First-principles data

compound  symmetry  theory  average imaginary part of the interband relative permittivity (800–2500 nm)
RuZn3  I4/mmm  DFT (r2SCAN)  25